Simulation summary

Ca2Ga2GeO7 (P21); r2SCAN meta-GGA; density: 4.16 g/cm³; energy above competing phases: 23 meV/atom; cohesive energy: 5.29 eV/atom
AsGa4Sb3 (P-43m); HSE06+D3; volume: 26.2 Å³ per atom